Simulation summary

Bi2SiN2O2 [P-3m1], on the lattice of Bi2CN2O2 by HSEsol → onset of strong absorption (10 per μm) 1.982 eV, reflectance at 589 nm 28.58 %, refractive index at 589 nm 3.179, extinction coefficient at 589 nm 0.586, refractive index at 193 nm 2.556, extinction coefficient at 193 nm 1.612
KAuSe2O8 [P-1], lattice parameters set to KAuS2O8 values by HSE06 → onset of strong absorption (10 per μm) 4.342 eV, reflectance at 589 nm 11.41 %, refractive index at 589 nm 2.020, extinction coefficient at 589 nm 0.000, refractive index at 193 nm 2.243, extinction coefficient at 193 nm 0.817
MgZnBiSbN4 [Pc], +2% biaxial strain in (001), no Poisson relaxation by DSH → onset of strong absorption (10 per μm) 2.433 eV, reflectance at 589 nm 27.53 %, refractive index at 589 nm 3.208, extinction coefficient at 589 nm 0.000, refractive index at 193 nm 2.119, extinction coefficient at 193 nm 1.523
ordered In0.5Al0.5Cl3 [C2], uniaxial strain ∥ [100]: +1.5% by r2SCAN+D3(BJ) → onset of strong absorption (10 per μm) 4.735 eV, reflectance at 589 nm 9.345 %, refractive index at 589 nm 1.881, extinction coefficient at 589 nm 0.000, refractive index at 193 nm 2.089, extinction coefficient at 193 nm 0.260
Ba2SrIn3Ge3H3 [R3], lattice parameters set to Ba2SrIn3Sn3H3 values by PBEsol → onset of strong absorption (10 per μm) 0.931 eV, reflectance at 589 nm 54.61 %, refractive index at 589 nm 4.593, extinction coefficient at 589 nm 3.032, refractive index at 193 nm 0.669, extinction coefficient at 193 nm 1.587
magnesium metasilicate ilmenite, biaxially strained by +1.5% in the (11-20) plane by r2SCAN → onset of strong absorption (10 per μm) 7.680 eV, reflectance at 589 nm 6.936 %, refractive index at 589 nm 1.715, extinction coefficient at 589 nm 0.000, refractive index at 193 nm 1.904, extinction coefficient at 193 nm 0.000 [observed: unstrained MgSiO3 (clinoenstatite): refractive index = 1.66 (at 589 nm, single listed index)]
SrBiO3 [P2_1/c] by r2SCAN-L → onset of strong absorption (10 per μm) 1.213 eV, reflectance at 589 nm 11.82 %, refractive index at 589 nm 1.975, extinction coefficient at 589 nm 0.329, refractive index at 193 nm 1.750, extinction coefficient at 193 nm 1.435
Mg2Pb5S5Se2 [Cm], on the lattice of Mg2Cd5S5Se2 by HSE06 → onset of strong absorption (10 per μm) 2.452 eV, reflectance at 589 nm 33.39 %, refractive index at 589 nm 3.725, extinction coefficient at 589 nm 0.215, refractive index at 193 nm 1.405, extinction coefficient at 193 nm 1.808
KSrBi [P4/nmm] by DD-RSH-CAM → onset of strong absorption (10 per μm) 2.188 eV, reflectance at 589 nm 27.91 %, refractive index at 589 nm 3.190, extinction coefficient at 589 nm 0.382, refractive index at 193 nm 0.787, extinction coefficient at 193 nm 0.905
selenious anhydride (SeO2) [P4_2/mbc], uniaxial [100] strain of -3.6%, laterally clamped by GW (G0W0@r2SCAN) → onset of strong absorption (10 per μm) 5.693 eV, reflectance at 589 nm 11.34 %, refractive index at 589 nm 2.015, extinction coefficient at 589 nm 0.000, refractive index at 193 nm 2.909, extinction coefficient at 193 nm 0.823 [observed: unstrained SeO2 (P42/mbc): refractive index = 1.76 (at 589 nm)]
PtC2O4 [P2_1/c] by HSE06 → onset of strong absorption (10 per μm) 2.983 eV, reflectance at 589 nm 12.71 %, refractive index at 589 nm 2.108, extinction coefficient at 589 nm 0.000, refractive index at 193 nm 1.797, extinction coefficient at 193 nm 1.274
Mg3SnSi2O8 [C2/m] by HSE06 → onset of strong absorption (10 per μm) 3.555 eV, reflectance at 589 nm 8.545 %, refractive index at 589 nm 1.826, extinction coefficient at 589 nm 0.000, refractive index at 193 nm 1.935, extinction coefficient at 193 nm 0.731
Na2Se5 [C2/m], +0.75% shear strain between [001] and [010] by PBEsol → onset of strong absorption (10 per μm) 0.848 eV, reflectance at 589 nm 48.63 %, refractive index at 589 nm 3.859, extinction coefficient at 589 nm 2.537, refractive index at 193 nm 1.506, extinction coefficient at 193 nm 1.427
ST12 germanium, biaxially strained by +1.5% in the (100) plane by r2SCAN → onset of strong absorption (10 per μm) 1.341 eV, reflectance at 589 nm 58.62 %, refractive index at 589 nm 5.905, extinction coefficient at 589 nm 3.065, refractive index at 193 nm 0.917, extinction coefficient at 193 nm 2.471 [observed: unstrained Ge (Fd-3m): refractive index = 4 (rounded)]
BNH5F [Cmc2_1] by HLE17 → onset of strong absorption (10 per μm) 9.325 eV, reflectance at 589 nm 2.807 %, refractive index at 589 nm 1.403, extinction coefficient at 589 nm 0.000, refractive index at 193 nm 1.491, extinction coefficient at 193 nm 0.000
tetradymite-type Bi2Se2Te, uniaxial strain ∥ [0001]: +3.6% by BEEF-vdW → onset of strong absorption (10 per μm) 1.360 eV, reflectance at 589 nm 57.94 %, refractive index at 589 nm 5.274, extinction coefficient at 589 nm 3.285, refractive index at 193 nm 0.920, extinction coefficient at 193 nm 1.033